DFT results

With DFT-r2SCAN, we obtain for V_O near the a-Al2O3/a-InGaZn4O7 interface (d = 6.7 Å from interface 2 into a-InGaZn4O7, first shell 1 Ga / 1 In / 1 Zn) (remark: one site in one model; a metastable level in HSE06; the glass itself may hold the carrier; the same calculation in HSE06 missed its lab check) a +1/0 CTL referenced to the VBM of amorphous InGaZn4O7 of 0.64 eV.

With DFT-HSE06, we obtain for oxygen interstitial near the heterointerface of an amorphous HfO2 film on amorphous InGaZn4O7 (depth 7.1 Å in a-InGaZn4O7 from interface 1, coordination: 1 In + 1 O + 1 Zn (q = 0), 1 Ga + 1 In + 1 Zn (q = -2)) (remark: one site in one model; a metastable level; the defect moves or rebonds away from this site; not converged with the cell's size; this method missed its lab check) a -1/-2 CTL referenced to the VBM of amorphous InGaZn4O7 of 1.30 eV, an energy from the -1/-2 transition level up to the amorphous InGaZn4O7 CBM of 1.17 eV, a -1/-2 CTL referenced to the VBM of amorphous HfO2 of 0.99 eV and an energy from the -1/-2 transition level up to the amorphous HfO2 CBM of 4.57 eV.